When H in a dilute Al–Sc alloy (2500 ppm Sc) at 105 °C is calculated with PBE with harmonic transition-state theory and trapping, the log₁₀[Φ/(mol m⁻¹ s⁻¹ Pa^(−1/2))] is -18.56.